Computed values

We ran transition-state theory on HSE06-D3(BJ)//r²SCAN+rVV10 on the reaction Ru(tmm)(CO)3 → Ru(tmm)(CO)2* + CO (Ru(tmm)(CO)3 = tricarbonyl(trimethylenemethane)ruthenium) at a full inhibitor layer of tris(dimethylamino)(methyl)silane (bound by SiMe(NMe2)3 + H* → SiC5H15N2* + C2H7N; 1.4 per nm²), less one molecule per cell, on amorphous SiO2 with 4.1×10¹⁴ OH/cm² (in-plane cell area 1.45 nm², pressure of the gas 10 Pa) (remark: not checked against measurements; an unconfirmed saddle; one patch of a glass that a learned potential made; the slab has a lower form; with estimated vibrations) and found that its log10 of the net rate per site in s⁻¹, ignoring competing reactions (150 °C) is -14.6, its log10 of the net rate per site in s⁻¹, ignoring competing reactions (250 °C) is -12.2 and its log10 of the net rate per site in s⁻¹, ignoring competing reactions (350 °C) is -10.5.